{"formula": "Co₃Ga₂Al", "sg": "I4/mmm, tetragonal", "case": "I4/mmm configuration, 67% heteroatomic pairs", "xc": "WC", "remark": "doubtful: it includes the strain energy of another functional's geometry", "E − E(P4/mmm ordering) [meV/atom]": 0.397}
{"formula": "Pb₃CdSe₄", "sg": "I4/mmm, tetragonal", "case": "ordered variant in I4/mmm", "xc": "GFN1-xTB (tight binding)", "E − E(P4/mmm ordering) [meV/atom]": -14.73}
{"formula": "TaPd₉Ga₂", "sg": "I4/mmm, tetragonal", "case": "I4/mmm configuration, 56% heteroatomic pairs", "xc": "HSEsol", "remark": "doubtful: it includes the strain energy of another functional's geometry", "E − E(P4/mmm ordering) [meV/atom]": 4.922}
{"formula": "ScAgZn₆", "sg": "Amm2, orthorhombic", "xc": "SG4", "remark": "doubtful: it includes the strain energy of another functional's geometry", "E − E(P4/mmm ordering) [meV/atom]": 34.88}
{"formula": "HfZr₆In", "sg": "Amm2, orthorhombic", "xc": "HSE06", "remark": "doubtful: it includes the strain energy of another functional's geometry", "E − E(P4/mmm ordering) [meV/atom]": 11.59}
{"formula": "FrCsPtH₂", "sg": "I4mm, tetragonal", "xc": "PET-MAD-S 1.6+D3(BJ) (machine-learned potential)", "E − E(P4/mmm ordering) [meV/atom]": -5.926}
{"formula": "Pb3CdS4", "sg": "P4/mmm", "case": "P4mm order", "xc": "PBEsol", "E − E(P4/mmm ordering) [meV/atom]": 0.013}
{"formula": "Pd₆AlSb", "sg": "Amm2, orthorhombic", "xc": "HSE06", "remark": "doubtful: it includes the strain energy of another functional's geometry", "E − E(P4/mmm ordering) [meV/atom]": 1.457}
{"formula": "Sr4TeSe3", "sg": "Imma", "xc": "MS0", "remark": "doubtful: it includes the strain energy of another functional's geometry", "E − E(P4/mmm ordering) [meV/atom]": -1.394}
{"formula": "RuRh2In3", "sg": "I4/mmm", "case": "I4/mmm order with 56% unlike pairs", "xc": "PET-MAD-S 1.6 (machine-learned potential)", "E − E(P4/mmm ordering) [meV/atom]": -15.99}
{"formula": "InGaSe₂", "sg": "R-3m, rhombohedral", "xc": "HISS", "remark": "doubtful: it includes the strain energy of another functional's geometry", "E − E(P4/mmm ordering) [meV/atom]": -51.14}
{"formula": "HfTa₃Nb₄", "sg": "I4/mmm, tetragonal", "xc": "GAM", "remark": "doubtful: it includes the strain energy of another functional's geometry", "E − E(P4/mmm ordering) [meV/atom]": 2.123}
{"formula": "Ti₃Ru₂Cu", "sg": "I4/mmm, tetragonal", "case": "I4/mmm configuration, 56% heteroatomic pairs", "xc": "PET-OMAD-S (machine-learned potential)", "E − E(P4/mmm ordering) [meV/atom]": 6.355}
{"formula": "HfMn₂AsP", "sg": "P4/nmm, tetragonal", "xc": "r2SCAN", "remark": "doubtful: the cells may be in different spin or electronic states, so their differences needn't come from the stated change", "E − E(P4/mmm ordering) [meV/atom]": -131.7}
{"formula": "Pb₄SSeTe₂", "sg": "P4mm, tetragonal", "xc": "HSE06", "E − E(P4/mmm ordering) [meV/atom]": -22.06}
{"formula": "Sc₃RhCo₂", "sg": "I4/mmm, tetragonal", "case": "I4/mmm configuration, 56% heteroatomic pairs", "xc": "rMS-RPBEl", "remark": "doubtful: it includes the strain energy of another functional's geometry", "E − E(P4/mmm ordering) [meV/atom]": -12.79}
{"formula": "Rh4AuMg3", "sg": "Cmmm", "xc": "BEEF-vdW", "remark": "doubtful: it includes the strain energy of another functional's geometry", "E − E(P4/mmm ordering) [meV/atom]": 1.308}
{"formula": "Pb₂SeTe", "sg": "R-3m, rhombohedral", "xc": "r2SCAN+rVV10", "remark": "doubtful: it includes the strain energy of another functional's geometry", "E − E(P4/mmm ordering) [meV/atom]": -30.33}
{"formula": "Sc₂AsSb", "sg": "Imma, orthorhombic", "xc": "AM05", "remark": "doubtful: it includes the strain energy of another functional's geometry", "E − E(P4/mmm ordering) [meV/atom]": -25.57}
{"formula": "Pd₂AgCu₃", "sg": "I4/mmm, tetragonal", "case": "I4/mmm configuration, 67% heteroatomic pairs", "xc": "vdW-DF", "remark": "doubtful: it includes the strain energy of another functional's geometry", "E − E(P4/mmm ordering) [meV/atom]": -5.532}
{"formula": "Sc₃IrZn₂", "sg": "I4/mmm, tetragonal", "case": "I4/mmm configuration, 56% heteroatomic pairs", "xc": "LDA", "remark": "doubtful: it includes the strain energy of another functional's geometry", "E − E(P4/mmm ordering) [meV/atom]": -20.98}
{"formula": "Ca₃PbSe₄", "sg": "I4/mmm, tetragonal", "xc": "revTPSS", "remark": "doubtful: it includes the strain energy of another functional's geometry", "E − E(P4/mmm ordering) [meV/atom]": -0.316}
{"formula": "TaNbAl₆", "sg": "Cmmm, orthorhombic", "xc": "HSE06", "remark": "doubtful: it includes the strain energy of another functional's geometry", "E − E(P4/mmm ordering) [meV/atom]": -0.260}
{"formula": "Ta₃NbMo₂", "sg": "I4/mmm, tetragonal", "case": "I4/mmm configuration, 67% heteroatomic pairs", "xc": "rSCAN", "remark": "doubtful: it includes the strain energy of another functional's geometry", "E − E(P4/mmm ordering) [meV/atom]": 11.75}